DFT results

LAK predicts that a neutral vacancy on the Sn sublattice (V_Sn) (site 2 of 2) in ordered Sn0.75Ge0.25O2 (space group Immm, #71) (24-site supercell, all Δμ = 0 relative to the elemental phases) (remark: doubtful: it includes the strain energy of another functional's geometry) has a formation enthalpy of 12.42 eV. DFT-PBE predicts that a neutral B interstitial in BP (space group P-6m2) (36-atom cell, P-rich) (remark: doubtful: it includes the strain energy of another functional's geometry) has a formation enthalpy of 2.48 eV.